First-principles data

According to binary-encounter-Bethe (BEB) theory on Hartree-Fock orbitals with an ωB97M-V threshold, gaseous Ga(SiMe3)Cl2 (name: dichloro(trimethylsilyl)gallium) (remark: not checked against measurements) has a Maxwellian EII rate coefficient at kT_e = 2 eV of 3.7e-16 m³/s, a Maxwellian EII rate coefficient at kT_e = 3 eV of 3.5e-15 m³/s, a Maxwellian EII rate coefficient at kT_e = 5 eV of 2.5e-14 m³/s and a Maxwellian EII rate coefficient at kT_e = 10 eV of 1.4e-13 m³/s. At the binary-encounter-Bethe (BEB) theory on Hartree-Fock orbitals with an ωB97M-V threshold level, gaseous ScBr2(NH2) (name: amidodibromoscandium) (remark: not checked against measurements; Hartree-Fock's electronic state may differ from DFT's) shows a Maxwellian EII rate coefficient at kT_e = 2 eV of 4.1e-16 m³/s, a Maxwellian EII rate coefficient at kT_e = 3 eV of 3.6e-15 m³/s, a Maxwellian EII rate coefficient at kT_e = 5 eV of 2.3e-14 m³/s and a Maxwellian EII rate coefficient at kT_e = 10 eV of 1.1e-13 m³/s. At the binary-encounter-Bethe (BEB) theory on Hartree-Fock orbitals with an ωB97M-V threshold level, gaseous ZrEt4 (name: tetraethylzirconium) (remark: not checked against measurements; Hartree-Fock's electronic state may differ from DFT's) shows a Maxwellian EII rate coefficient at kT_e = 2 eV of 1.1e-15 m³/s, a Maxwellian EII rate coefficient at kT_e = 3 eV of 7.4e-15 m³/s, a Maxwellian EII rate coefficient at kT_e = 5 eV of 4.3e-14 m³/s and a Maxwellian EII rate coefficient at kT_e = 10 eV of 2.1e-13 m³/s. At the binary-encounter-Bethe (BEB) theory on Hartree-Fock orbitals with an ωB97M-V threshold level, gaseous Ga(CF3) (name: (trifluoromethyl)gallium) (remark: not checked against measurements) shows a Maxwellian EII rate coefficient at kT_e = 2 eV of 2e-16 m³/s, a Maxwellian EII rate coefficient at kT_e = 3 eV of 1.3e-15 m³/s, a Maxwellian EII rate coefficient at kT_e = 5 eV of 7.6e-15 m³/s and a Maxwellian EII rate coefficient at kT_e = 10 eV of 4e-14 m³/s. At the binary-encounter-Bethe (BEB) theory on Hartree-Fock orbitals with an ωB97M-V threshold level, gaseous TeMe(NCO) (name: (isocyanato)(methyl)tellurium) (remark: not checked against measurements) shows a Maxwellian EII rate coefficient at kT_e = 2 eV of 5.8e-16 m³/s, a Maxwellian EII rate coefficient at kT_e = 3 eV of 3.5e-15 m³/s, a Maxwellian EII rate coefficient at kT_e = 5 eV of 1.9e-14 m³/s and a Maxwellian EII rate coefficient at kT_e = 10 eV of 8.6e-14 m³/s. According to binary-encounter-Bethe (BEB) theory on Hartree-Fock orbitals with an ωB97M-V threshold, gaseous Zr(iPr)(OMe)3 (name: isopropyltrimethoxozirconium) (remark: not checked against measurements; Hartree-Fock's electronic state may differ from DFT's) has a Maxwellian EII rate coefficient at kT_e = 2 eV of 6.8e-16 m³/s, a Maxwellian EII rate coefficient at kT_e = 3 eV of 4.8e-15 m³/s, a Maxwellian EII rate coefficient at kT_e = 5 eV of 3e-14 m³/s and a Maxwellian EII rate coefficient at kT_e = 10 eV of 1.6e-13 m³/s. At the binary-encounter-Bethe (BEB) theory on Hartree-Fock orbitals with an ωB97M-V threshold level, gaseous P(SiH3)2 (name: bis(silyl)phosphorus) (remark: not checked against measurements) shows a Maxwellian EII rate coefficient at kT_e = 2 eV of 5.1e-16 m³/s, a Maxwellian EII rate coefficient at kT_e = 3 eV of 3.8e-15 m³/s, a Maxwellian EII rate coefficient at kT_e = 5 eV of 2.2e-14 m³/s and a Maxwellian EII rate coefficient at kT_e = 10 eV of 1e-13 m³/s. According to binary-encounter-Bethe (BEB) theory on Hartree-Fock orbitals with an ωB97M-V threshold, gaseous GaHMeCl (name: chlorohydrido(methyl)gallium) (remark: not checked against measurements) has a Maxwellian EII rate coefficient at kT_e = 2 eV of 1.8e-16 m³/s, a Maxwellian EII rate coefficient at kT_e = 3 eV of 1.7e-15 m³/s, a Maxwellian EII rate coefficient at kT_e = 5 eV of 1.2e-14 m³/s and a Maxwellian EII rate coefficient at kT_e = 10 eV of 6.5e-14 m³/s. At the binary-encounter-Bethe (BEB) theory on Hartree-Fock orbitals with an ωB97M-V threshold level, gaseous Nb(NH2)5 (name: pentaamidoniobium) (remark: not checked against measurements; Hartree-Fock's electronic state may differ from DFT's) shows a Maxwellian EII rate coefficient at kT_e = 2 eV of 5.8e-16 m³/s, a Maxwellian EII rate coefficient at kT_e = 3 eV of 4.2e-15 m³/s, a Maxwellian EII rate coefficient at kT_e = 5 eV of 2.5e-14 m³/s and a Maxwellian EII rate coefficient at kT_e = 10 eV of 1.2e-13 m³/s. At the binary-encounter-Bethe (BEB) theory on Hartree-Fock orbitals with an ωB97M-V threshold level, gaseous RuI(CO)2 (name: dicarbonyliodoruthenium) (remark: not checked against measurements; Hartree-Fock's electronic state may differ from DFT's) shows a Maxwellian EII rate coefficient at kT_e = 2 eV of 7.5e-16 m³/s, a Maxwellian EII rate coefficient at kT_e = 3 eV of 4.9e-15 m³/s, a Maxwellian EII rate coefficient at kT_e = 5 eV of 2.6e-14 m³/s and a Maxwellian EII rate coefficient at kT_e = 10 eV of 1.2e-13 m³/s. According to binary-encounter-Bethe (BEB) theory on Hartree-Fock orbitals with an ωB97M-V threshold, gaseous OsF (name: osmium monofluoride) (remark: not checked against measurements; its ionization threshold is unsure; Hartree-Fock's electronic state may differ from DFT's) has a Maxwellian EII rate coefficient at kT_e = 2 eV of 2.8e-16 m³/s, a Maxwellian EII rate coefficient at kT_e = 3 eV of 1.9e-15 m³/s, a Maxwellian EII rate coefficient at kT_e = 5 eV of 1e-14 m³/s and a Maxwellian EII rate coefficient at kT_e = 10 eV of 4.8e-14 m³/s. According to binary-encounter-Bethe (BEB) theory on Hartree-Fock orbitals with an ωB97M-V threshold, gaseous CoHF (name: fluorohydridocobalt) (remark: not checked against measurements; Hartree-Fock's electronic state may differ from DFT's) has a Maxwellian EII rate coefficient at kT_e = 2 eV of 5.6e-17 m³/s, a Maxwellian EII rate coefficient at kT_e = 3 eV of 5.7e-16 m³/s, a Maxwellian EII rate coefficient at kT_e = 5 eV of 4.3e-15 m³/s and a Maxwellian EII rate coefficient at kT_e = 10 eV of 2.5e-14 m³/s. According to binary-encounter-Bethe (BEB) theory on Hartree-Fock orbitals with an ωB97M-V threshold, gaseous BiOCl (name: chlorooxobismuth) (remark: not checked against measurements) has a Maxwellian EII rate coefficient at kT_e = 2 eV of 2.3e-16 m³/s, a Maxwellian EII rate coefficient at kT_e = 3 eV of 1.9e-15 m³/s, a Maxwellian EII rate coefficient at kT_e = 5 eV of 1.3e-14 m³/s and a Maxwellian EII rate coefficient at kT_e = 10 eV of 6.5e-14 m³/s. According to binary-encounter-Bethe (BEB) theory on Hartree-Fock orbitals with an ωB97M-V threshold, gaseous WCl5(OMe2) (name: pentachloro(dimethyl ether)tungsten) (remark: not checked against measurements; its ionization threshold is unsure; Hartree-Fock's electronic state may differ from DFT's) has a Maxwellian EII rate coefficient at kT_e = 2 eV of 4.2e-16 m³/s, a Maxwellian EII rate coefficient at kT_e = 3 eV of 3.9e-15 m³/s, a Maxwellian EII rate coefficient at kT_e = 5 eV of 2.9e-14 m³/s and a Maxwellian EII rate coefficient at kT_e = 10 eV of 1.7e-13 m³/s. According to binary-encounter-Bethe (BEB) theory on Hartree-Fock orbitals with an ωB97M-V threshold, gaseous RhF(CO)3 (name: tricarbonylfluororhodium) (remark: not checked against measurements; Hartree-Fock's electronic state may differ from DFT's) has a Maxwellian EII rate coefficient at kT_e = 2 eV of 1.9e-16 m³/s, a Maxwellian EII rate coefficient at kT_e = 3 eV of 1.6e-15 m³/s, a Maxwellian EII rate coefficient at kT_e = 5 eV of 1.1e-14 m³/s and a Maxwellian EII rate coefficient at kT_e = 10 eV of 6.8e-14 m³/s. At the binary-encounter-Bethe (BEB) theory on Hartree-Fock orbitals with an ωB97M-V threshold level, gaseous WF2(NH2) (name: amidodifluorotungsten) (remark: not checked against measurements; Hartree-Fock's electronic state may differ from DFT's; a ground state's spin is unsure) shows a Maxwellian EII rate coefficient at kT_e = 2 eV of 3.6e-16 m³/s, a Maxwellian EII rate coefficient at kT_e = 3 eV of 2.2e-15 m³/s, a Maxwellian EII rate coefficient at kT_e = 5 eV of 1.2e-14 m³/s and a Maxwellian EII rate coefficient at kT_e = 10 eV of 5.8e-14 m³/s.